Compound; Symmetry; System; Functional; Remark; Result
rhombohedral BTO; -; barium vacancy defect, in the growth limit that most favours this defect; r2SCAN with HSE06 band edges; -; "formation energy at the VBM for charge state +2 2.23 eV; formation energy at the VBM for charge state +1 2.98 eV; formation energy at the VBM for charge state -2 5.37 eV"
orthorhombic CaSe2O5 (calcium diselenite); Pbca, no. 61; calcium vacancy defect, in the growth limit that most favours this defect; r2SCAN with HSE06 band edges; -; "formation energy at the VBM for charge state +2 2.32 eV; formation energy at the VBM for charge state 0 3.62 eV; formation energy at the VBM for charge state -1 4.47 eV; formation energy at the VBM for charge state -2 6.32 eV"
monoclinic As1 Mg1 P1 Si1; Cc, no. 9; aluminum-for-magnesium substitution, in the growth limit that most favours this defect; r2SCAN with HSE06 band edges; -; "formation energy at the VBM for charge state +1 -0.60 eV; formation energy at the VBM for charge state 0 1.22 eV"
rhombohedral ZnInGaO4 (indium gallium zinc oxide); R3m, no. 160; scandium-for-zinc substitution, in the growth limit that most favours this defect; r2SCAN with HSE06 band edges; further charges may be stable; "formation energy at the VBM for charge state +1 -2.59 eV; formation energy at the VBM for charge state 0 0.39 eV"
trigonal Ba1 Ga1 H1 Sn1; P3m1, no. 156; nitrogen-for-tin substitution, assuming phase equilibrium with the bulk decomposition products; r2SCAN with HSE06 band edges; -; "formation energy at the VBM for charge state +1 2.79 eV; formation energy at the VBM for charge state 0 3.31 eV; formation energy at the VBM for charge state -1 3.84 eV"
tetragonal Au2 Ba1 O8 Sr4; I4/mmm, no. 139; hydrogen at an interstitial site, in the growth limit that most favours this defect; r2SCAN with HSE06 band edges; -; "formation energy at the VBM for charge state +1 -0.41 eV; formation energy at the VBM for charge state 0 1.69 eV; formation energy at the VBM for charge state -1 4.25 eV"
monoclinic As1 Au1 O1 S1; P2_1, no. 4; hydrogen at an interstitial site, in the growth limit that most favours this defect; r2SCAN with HSE06 band edges; -; "formation energy at the VBM for charge state +1 -0.11 eV; formation energy at the VBM for charge state -1 3.02 eV"
2H-MoS2; P63/mmc; Ga on Mo's site, in the growth that favours it most; r2SCAN+rVV10 with HSE06 band edges; further charges may be stable; "formation energy at the VBM for charge state +1 4.18 eV; formation energy at the VBM for charge state 0 3.96 eV; formation energy at the VBM for charge state -1 4.30 eV"